Computed values

formula & symmetry & case & theory & remark & adsorption energy per Cl atom relative to ½ Cl$_{2}$ (negative = bound, no ZPE) [eV] \\
\hline
Rh & Fm-3m & unsupported 0.66-nm-thick nanosheet with (111) faces, made, 3-atomic-layer slab, ordered Cl adsorption on the top side at a coverage of 8 × 10¹⁴ atoms/cm² & PBEsol on rescaled r²SCAN geometries & not checked against measurements; the adsorbed atoms are so close that they probably repel and overlap & -1.41 \\